Compound	Symmetry	expt.	Functional	Result
Lu2O4Pd	#14	-	r2SCAN	volume per atom 13.2 Å³/atom
CsCl-type BePd	-	density 8.54 g/cm³ (X-ray density)	r2SCAN	calculated density 8.62 g/cm^3; atomisation energy per atom 4.53 eV atom⁻¹; D(EF) 0.465 per eV per atom